Computed values

## Ti4GeSi7 [P-1]
r2SCAN meta-GGA results
resistivity–mean free path product along the worst axis: 47.4 ×10⁻¹⁶ Ω m²

## BaAl2P2 [P2_1/m]
r2SCAN meta-GGA results
electron effective mass me* along the b direction: 0.16 m_0
me* at 9° from the (100) plane normal: 1.2 m_0
conduction-band effective mass at 9° from the c axis: 1.6 m_0